Simulation summary

Formula, Space group, Functional, Splitting of the top two valence bands [eV]
RuAcLiH6, P-6m2, r2SCAN meta-GGA, 0.89
PtSbAs, P2_13, r2SCAN meta-GGA, 0.62
V2CdCeO8, I-4m2, r2SCAN meta-GGA, 0.11
W2K2O7, P2_1/c, r2SCAN meta-GGA, 0.00
Rb3CuSe2, R-3c, r2SCAN+rVV10, 0.00
ScBeNaTe3, Cmcm, r2SCAN+rVV10, 0.02
C6H12O, Pc, r2SCAN+rVV10, 0.00
SnIn2Te4, I-4, r2SCAN+rVV10, 0.70
PtK2O2, Immm, r2SCAN meta-GGA, 1.28
SnMgAc2O6, P2_1/c, r2SCAN meta-GGA, 0.03
MoHfRb2N4, I-4, r2SCAN meta-GGA, 0.00
Ca2CuO2Br, R-3m, r2SCAN meta-GGA, 0.01
LaPbO2Cl, P2_1/m, r2SCAN meta-GGA, 0.71
C32H32N2O3, C2, r2SCAN+rVV10, 0.08
Cs2PbICl3, I4mm, r2SCAN+rVV10, 0.87
Cs2AsF6Cl, R-3m, r2SCAN meta-GGA, 0.00
InAgNa2Br6, R3, r2SCAN+rVV10, 0.00
BeK2F4, Pnma, r2SCAN meta-GGA, 0.00
C16H19BrN2O2, P21, r2SCAN+rVV10, 0.00
CaSr2F6, Immm, r2SCAN meta-GGA, 0.00
C7H10ClN3O3S, P-1, r2SCAN+rVV10, 0.49
Sr2SiS4, Pnma, r2SCAN meta-GGA, 0.00
K2HoYSe4, P2/m, r2SCAN+rVV10, 0.00
SnKPS4, P2_1/c, r2SCAN meta-GGA, 0.00
TiS2O8, C2/m, r2SCAN+rVV10, 0.02
C13H18O2S5, C2/c, r2SCAN+rVV10, 0.02
KAtBr4, I4/mcm, r2SCAN+rVV10, 0.00
SbP5O14, Pnma, r2SCAN meta-GGA, 0.00
AlYGeO5, Pbam, r2SCAN meta-GGA, 0.00
PbBAsO5, P3_1, r2SCAN meta-GGA, 0.17
K4Sr(CN2)3, Im-3m, r2SCAN meta-GGA, 0.00
PbB12H12, P31c, r2SCAN meta-GGA, 0.00